r2SCAN+D4 predicts that hexagonal ZrCl3 [P63/mcm] has a site-resolved spin magnetic moment of Zr of 0.10 μB.